[HSE06 on r2SCAN geometries] low-density amorphous InGaZnO4 (5.53 g/cm³), O atom (bonded to 2 In and 1 Ga; 3.32 Å from the defect) at an O vacancy holding one H (charge -1; as H on metal; the missing O was bonded to 2 In and 1 Ga; nearest metals Ga at 2.0 Å, In at 2.6 Å, In at 2.9 Å, Ga at 2.9 Å and Zn at 3.3 Å) (remark: such values missed their lab check; a learned potential made the glass; metals trap two of the electrons, and in HSE06 such forms are almost never as stable as charge +1): nuclear quadrupole coupling constant C_Q of ¹⁷O = 5.55 MHz